DFT results

Task: estimate the r2SCAN+rVV10 result for Pm-3m MgPd(110) on P4/mmm FePt(100).
Answer: separation work 3.33 J/m^2, d_min (film–substrate) 2.58 Å and contact potential Vc -0.456 eV

Task: estimate the r2SCAN+rVV10 result for the rhombohedral Sb(0001)/bcc Cr(111) interface.
Answer: separation work 2.51 J/m^2, d_min (film–substrate) 2.66 Å and contact potential Vc 0.259 eV

Task: estimate the r2SCAN+rVV10 result for Fd-3m LaNi2(111) on Fm-3m TiC(100).
Answer: separation work 2.39 J/m^2, d_min (film–substrate) 1.89 Å and contact potential Vc -1.56 eV

Task: estimate the r2SCAN+rVV10 result for the tetragonal ZnGeP2(100)/kesterite Cu2ZnSnS4(100) interface.
Answer: separation work 2.03 J/m^2, d_min (film–substrate) 2.22 Å and interface dipole potential -0.0481 eV

Task: estimate the r2SCAN+rVV10 result for the hexagonal Hf3Al3C5(0001)/cubic TiRu(111) interface.
Answer: separation work 3.75 J/m^2, d_min (film–substrate) 2.37 Å and contact potential Vc -0.764 eV

Q: What does r2SCAN+rVV10 give for P4/mbm V3B2(100) on Fm-3m SnF3(110) (remark: this method failed a lab check: work of separation)?
A: The separation work is 2.47 J/m^2.

Task: estimate the r2SCAN+rVV10 result for the orthorhombic SrBi2Ta2O9(100)/tetragonal ZnGa2Se4(100) interface.
Answer: separation work 0.790 J/m^2, d_min (film–substrate) 1.92 Å and interface dipole potential -0.592 eV

Task: estimate the r2SCAN+rVV10 result for the trigonal SrMg2Bi2(10-11)/tetragonal Zr3GeO8(103) interface.
Answer: separation work 1.78 J/m^2, d_min (film–substrate) 1.95 Å and interface dipole potential -1.18 eV

Task: estimate the r2SCAN+rVV10 result for the bcc Li(100)/bcc W(100) interface.
Answer: separation work 2.33 J/m^2, d_min (film–substrate) 2.68 Å and contact potential Vc -1.31 eV

Task: estimate the r2SCAN+rVV10 result for C2/m Sr2Ru3O10(100) on P63/mmc Ru(10-10).
Answer: separation work 2.31 J/m^2, d_min (film–substrate) 1.81 Å and contact potential Vc -0.765 eV

Q: What does r2SCAN+rVV10 give for the cubic Ar(100)/cubic MgS(100) interface, fit 2?
A: The separation work is 0.128 J/m^2, the d_min (film–substrate) is 3.28 Å and the interface dipole potential is -0.443 eV.

Task: estimate the r2SCAN+rVV10 result for R-3c Ba3W2O9(11-20) on P42/mnm GeO2(100).
Answer: separation work 0.378 J/m^2, d_min (film–substrate) 3.04 Å and interface dipole potential -1.35 eV

Q: What does r2SCAN+rVV10 give for Im-3m Mo(100) on Pmc21 AlInN2(010) [wurtzite (10-10)] (remark: this method failed a lab check: work of separation)?
A: The separation work is 3.15 J/m^2.

Task: estimate the r2SCAN+rVV10 result for the orthorhombic Cs2Se3(010)/rock-salt NiO(100) interface.
Answer: separation work 0.587 J/m^2, d_min (film–substrate) 2.61 Å and interface dipole potential -2.20 eV

Q: What does r2SCAN+rVV10 give for the monoclinic Ir4Si5(001)/tetragonal Cu2CdSiTe4(001) interface (remark: this method failed a lab check: work of separation)?
A: The separation work is 1.13 J/m^2.

Task: estimate the r2SCAN+rVV10 result for the cubic CsHgF3(110)/tetragonal CuInS2(110) interface.
Answer: separation work 0.905 J/m^2, d_min (film–substrate) 2.05 Å and interface dipole potential 0.243 eV

Task: estimate the r2SCAN+rVV10 result for the cubic CoSi(110)/cubic Na2S(110) interface (remark: this method failed a lab check: work of separation).
Answer: separation work 1.14 J/m^2

Task: estimate the r2SCAN+rVV10 result for the cubic InP(110)/monoclinic AlWO4(20-1) interface.
Answer: separation work 0.538 J/m^2, d_min (film–substrate) 1.66 Å and interface dipole potential -0.974 eV

Task: estimate the r2SCAN+rVV10 result for the body-centered tetragonal In(110)/C15 YPt2(111) interface, fit 4.
Answer: separation work 2.25 J/m^2, d_min (film–substrate) 2.67 Å and contact potential Vc -0.883 eV

Q: What does r2SCAN+rVV10 give for the rhombohedral Ge4As2Te7(0001)/tetragonal HfO2(001) interface, fit 3?
A: The separation work is 0.346 J/m^2, the d_min (film–substrate) is 3.05 Å and the interface dipole potential is -0.370 eV.

Task: estimate the r2SCAN+rVV10 result for the cubic LaNi2(100)/cubic MgTe2(100) interface (remark: this method failed a lab check: work of separation).
Answer: separation work 3.00 J/m^2

Q: What does r2SCAN+rVV10 give for the C15 YRh2(100)/tetragonal Fe2B(001) interface?
A: The separation work is 4.35 J/m^2, the d_min (film–substrate) is 2.08 Å and the contact potential Vc is -1.10 eV.

Q: What does r2SCAN+rVV10 give for the hexagonal Mg(0001)/orthorhombic PdP2O6(210) interface (remark: this method failed a lab check: work of separation)?
A: The separation work is 2.40 J/m^2.

Task: estimate the r2SCAN+rVV10 result for the cubic ZrO2(110)/cubic CuCl(110) interface.
Answer: separation work 1.16 J/m^2, d_min (film–substrate) 1.87 Å and interface dipole potential -1.48 eV